At the DFT (r2SCAN) level, ordered Mg$_{0.5}$Cd$_{0.5}$Te in Cm, No. 8 (Cm-type order, 54% pairs of dissimilar atoms) shows an energy relative to the Pmc21 order of -0.073 meV/atom.